Within LC-ωPBE-D3(BJ)/SMD//B3LYP-D4, the aqueous cleavage of the Si-Si bond of SiF3-SiH2PH2 (a cluster model of phosphorus-doped silicon) by F⁻ (3 additional explicit water molecules, 1 M etchant, associative pathway, not the lowest path found) (remark: this method missed its lab check; rough, as a constrained structure stands in for a saddle) is found to have an activation free energy at 25 °C (largest rise from the reactants or any earlier minimum) of 89.7 kJ mol⁻¹. the aqueous cleavage of the Si-C bond of Si(OH)F2-CH2SiH3 (a cluster model of SiC or SiCO) by water (helped by NH3) (plus 3 explicit H2O, etchant conc. 1 M, proceeding associatively) was studied in r2SCAN-D4/SMD//B3LYP-D4 (remark: this method missed its lab check), where its activation free energy at 25 °C (largest rise from the reactants or any earlier minimum) equals 127.2 kJ mol⁻¹ and its log10(k_Eyring/s⁻¹) per bond at 25 °C with 1 mol/L etchant equals -9.5. Within LC-ωPBE-D3(BJ)/SMD//B3LYP-D4, Ge–H oxidation in Ge(GeH3)(SiH3)2–H (SiGe model cluster) by HO2⁻(aq) (3 extra explicit waters, c(etchant) = 1 mol/L, oxidation in one step) (remark: this method missed its lab check; ωB97M-V's barriers for Ge and SiGe are far above those from measured etch rates) is found to have an activation free energy at 25 °C (largest rise from the reactants or any earlier minimum) of 152.3 kJ mol⁻¹ and a log10(k_Eyring/s⁻¹) per bond at 25 °C with 1 mol/L etchant of -13.9. the attack of OH⁻, accompanied by N(CH3)4⁺, that cleaves the Ge–Si bond of GeH(OH)2-SiH3 (a molecular model of SiGe) in water (reactants plus 3 explicit H2O, preformed etchant complex conc. 1 M, associative mechanism) was studied in ωB97M-V/C-PCM//B3LYP-D4 (remark: this method missed its lab check; ωB97M-V's barriers for Ge and SiGe are far above those from measured etch rates), where its activation free energy at 25 °C (largest rise from the reactants or any earlier minimum) equals 58.0 kJ mol⁻¹ and its log10(k_Eyring/s⁻¹) per bond at 25 °C with 1 mol/L pre-associated etchant equals 2.6. Within ωB97M-V/SMD//B3LYP-D4, the aqueous cleavage of the Si-O bond of Si(CH2CH2CF3)(CH3)2-OSiH3 (a cluster model of a silylated oxide or low-k film) by HF with H3O⁺ (3 additional explicit water molecules, 1 M preassociated etchant, direct pathway without adduct formation) (remark: this method missed its lab check) is found to have an activation free energy at 25 °C (largest rise from the reactants or any earlier minimum) of 81.7 kJ mol⁻¹ and a log10(k_Eyring/s⁻¹) per bond at 25 °C with 1 mol/L pre-associated etchant of -1.5. the aqueous Ge(SiH3)(OH)2-SiH3 + OH⁻ reaction (Ge–Si cleavage, SiGe cluster model) (1 additional explicit water molecule(s), etchant 1 mol/L, associative pathway) was studied in DLPNO-CCSD(T)/CBS//B3LYP-D4 plus ωB97M-V/SMD solvation (remark: this method missed its lab check; with so few waters the barrier may be far off; ωB97M-V's barriers for Ge and SiGe are far above those from measured etch rates), where its activation free energy at 25 °C (largest rise from the reactants or any earlier minimum) equals 71.0 kJ mol⁻¹ and its log10(k_Eyring/s⁻¹) per bond at 25 °C with 1 mol/L etchant equals 0.3. Within ωB97M-V/SMD//B3LYP-D4, Si-Si bond cleavage in SiH(OSiH3)(SiH3)-SiH3 (a cluster model of the native oxide on silicon) by HF2⁻ in aqueous solution (plus 3 explicit H2O, etchant conc. 1 M, proceeding associatively) (remark: this method missed its lab check) is found to have an activation free energy at 25 °C (largest rise from the reactants or any earlier minimum) of 68.0 kJ mol⁻¹, a log10(k_Eyring/s⁻¹) per bond at 25 °C with 1 mol/L etchant of 0.9 and a per-bond log_10(k_TST/L mol⁻¹ s⁻¹) at 25 °C in the dilute limit of 0.9. Within PBE0-D3(BJ)/SMD//B3LYP-D4, the aqueous oxidation of the Si-H bond of Si(OSiH3)(SiH3)2-H (a cluster model of silicon's native oxide) by ClO⁻ (3 further explicit waters, etchant at 1 mol/L, multistep oxidation) (remark: this method missed its lab check; only the oxidant's O transfer was searched, and its Cl transfer may be much faster) is found to have an activation free energy at 25 °C (largest rise from the reactants or any earlier minimum) of 55.9 kJ mol⁻¹ and a log10(k_Eyring/s⁻¹) per bond at 25 °C with 1 mol/L etchant of 3.0.